{"formula": "Sb4S3Te3", "case": "I substituting for Te (site 1 of 3) in a sheet, 1 in 6", "xc": "PBEsol", "lattice parameter along the a axis [angstrom]": 4.009, "cell parameter along the b axis [angstrom]": 7.209, "vertical distance between the top and bottom atoms [angstrom]": 7.317, "average nearest-neighbor distance at the 6-coordinate dopant site [angstrom]": 3.222, "per-atom area change ΔA/A_0 [%]": 2.525}
{"formula": "GaAlO3", "sg": "R32, No. 155", "case": "substitutional fluorine on the oxygen site (site 1 of 2), 4.17% F doping", "xc": "PBEsol", "lattice parameter along the a axis [angstrom]": 4.931, "lattice constant c [angstrom]": 13.30, "average nearest-neighbor distance at the 4-coordinate dopant site [angstrom]": 2.091, "relative change in volume per atom [%]": 2.210}
{"formula": "GaAl3As4", "sg": "C2/m", "case": "Se substituting for As (next to 3 Al and 3 Ga), under -1.2% of biaxial strain in the (11-20) plane, 25% Se", "xc": "PBEsol", "lattice parameter along the a axis [angstrom]": 6.411, "cell parameter along the b axis [angstrom]": 3.797, "lattice constant c [angstrom]": 11.95, "average nearest-neighbor distance at the 6-coordinate dopant site [angstrom]": 2.736, "relative change in volume per atom [%]": 0.441}
{"formula": "Ti2CN", "sg": "P4/mmm, No. 123", "case": "substitutional boron on the carbon site, 1-in-8 replacement", "xc": "PBEsol", "lattice parameter along the a axis [angstrom]": 3.011, "lattice constant c [angstrom]": 4.255, "average nearest-neighbor distance at the 6-coordinate dopant site [angstrom]": 2.156, "relative change in volume per atom [%]": 0.653}